First-principles data

crystal  symmetry  case  theory  remark  result
CaPd6Bi  Cmmm  ordered, space group Cmmm  DFT-PBEsol  -  formation energy -0.40 eV/atom
LaPdSn2  Cmcm  -  r2SCAN+SOC  -  density of states within about 0.2 eV of the Fermi level 0.420 states/eV per atom
HfZr2Ge2  P3m1  -  DFT-PBEsol  -  formation energy -0.27 eV/atom
MnSiN2  P63/mmc  -  PBEsol+DMFT  not the ground state  largest lasting moment of a d shell in the paramagnet 2.884 μB; largest instantaneous moment of a d shell 3.142 μB